Calculated properties

With MACE-MPA-0 (machine-learned potential), we obtain for Ni7 Zn1 [Fm-3m, cubic] a formation energy from the elements of -0.05 eV atom⁻¹. Calculations on Al1 Ga7 P4 Sb4 [R3m, rhombohedral] with DFT (PBEsol) yield a formation energy from the elements of -0.18 eV atom⁻¹. Calculations on YSc2GaN4 [P1] (P1 order with 54% unlike pairs) with HSE06 hybrid DFT yield a formation energy from the elements of -1.47 eV atom⁻¹. With WC, we obtain for Cd2 Pd1 Y3 [P4/mmm, tetragonal] (remark: doubtful: it includes the strain energy of another functional's geometry) a formation energy from the elements of -0.54 eV atom⁻¹. With r2SCAN meta-GGA, we obtain for Ge2 Y1 [P6/mmm, hexagonal] a formation energy from the elements of -0.54 eV atom⁻¹. Calculations on Ca1 Cl1 Cs1 O6 Sr1 [R3, rhombohedral] with r2SCAN-L (remark: doubtful: it includes the strain energy of another functional's geometry) yield a formation energy from the elements of -1.14 eV atom⁻¹. With r2SCAN meta-GGA, we obtain for ScIr2Cd [Fm-3m] a formation energy from the elements of -0.46 eV atom⁻¹. Calculations on Ag1 Co3 Cu4 In4 [P3m1, trigonal] with DFT (PBEsol) yield a formation energy from the elements of 0.18 eV atom⁻¹. With r2SCAN meta-GGA, we obtain for Sb4 Ti3 [I4/mmm, tetragonal] a formation energy from the elements of -0.37 eV atom⁻¹. Calculations on FeS (ferrous sulfide) [P63/mmc, hexagonal] with RPA@PBEsol (remark: doubtful: it includes the strain energy of another functional's geometry) yield a formation energy from the elements of -0.31 eV atom⁻¹. Experimentally, FeS (phase not stated) has a formation enthalpy of -22.8 kcal/mol (298 K). Calculations on Au1 Ru1 Zr4 [P4/mmm, tetragonal] with r2SCAN meta-GGA yield a formation energy from the elements of -0.47 eV atom⁻¹. With optB88-vdW, we obtain for Bi1 Sb1 Sc2 [R-3m, rhombohedral] (remark: doubtful: it includes the strain energy of another functional's geometry) a formation energy from the elements of -0.88 eV atom⁻¹. With r2SCAN meta-GGA, we obtain for Fe5 Pt3 [C2/m, monoclinic] (remark: doubtful: it includes the strain energy of another functional's geometry) a formation energy from the elements of -0.22 eV atom⁻¹. Calculations on Co1 Ge4 Hf4 Ni3 [I-42m, tetragonal] with PET-OMat-S (machine-learned potential) yield a formation energy from the elements of -0.66 eV atom⁻¹. With r2SCAN meta-GGA, we obtain for Al1 Ge1 W1 [I4mm, tetragonal] a formation energy from the elements of -0.01 eV atom⁻¹. Calculations on Mg4 Pd1 Rh1 [Cmmm, orthorhombic] with DFT (PBEsol) yield a formation energy from the elements of -0.43 eV atom⁻¹. Calculations on In1 O1 Te2 Y1 [P4/nmm, tetragonal] with OFR2 yield a formation energy from the elements of -1.68 eV atom⁻¹. With r2SCAN meta-GGA, we obtain for Ni1 Pt2 Sc1 [I4/mmm, tetragonal] a formation energy from the elements of -0.84 eV atom⁻¹. Calculations on SrCaTeO5 [P1] with HSE06 hybrid DFT yield a formation energy from the elements of -2.15 eV atom⁻¹. Calculations on Se3 Sn2 Te3 Zn4 [C2/m, monoclinic] with r2SCAN meta-GGA yield a formation energy from the elements of -0.37 eV atom⁻¹. With r2SCAN meta-GGA, we obtain for Na2AlVO4 [P2/m] (remark: not the ground state) a formation energy from the elements of -2.60 eV atom⁻¹. Calculations on Al5 Cu6 Ta1 [Cmmm, orthorhombic] with PET-MAD-S 1.6 (machine-learned potential) yield a formation energy from the elements of -0.14 eV atom⁻¹. Calculations on Co1 Mn1 Ni2 Pt2 [P2/m, monoclinic] with BLYP (remark: doubtful: it includes the strain energy of another functional's geometry) yield a formation energy from the elements of -0.04 eV atom⁻¹. With WC, we obtain for Ge1 Li1 N1 O1 [Pmmn, orthorhombic] (remark: doubtful: it includes the strain energy of another functional's geometry) a formation energy from the elements of -1.09 eV atom⁻¹.